Simulation summary

B1WC run on CuAgB2C8N8 (F-43m) (remark: doubtful: it includes the strain energy of another functional's geometry) finished: CuBC₄N₄–AgBC₄N₄ mixing energy (P4̄3m endmembers as reference) = 21.06 meV/atom